Calculated properties

otherwise uncovered (110) surface of InAs, reaction CH3* → CH2* + H* (decomposition of an adsorbed fragment; the group's H moves to a surface As atom that is bonded to its site, and its C atom bonds to a surface In atom that is two bonds from its site) at two bonded surface atoms (In-CH3 and As-H), 1.57 nm² simulation cell; r2SCAN+rVV10; length of the newly formed H-As bond in the product 1.53 Å; length of the newly formed C-In bond in the product 2.18 Å